Simulation summary

Al3Ni2Nd [P6/mmm]; DFT (r2SCAN); bulk modulus B 117 GPa
VZrF6 [Fm-3m]; r2SCAN+U; net spin moment 0.00 μ_B/atom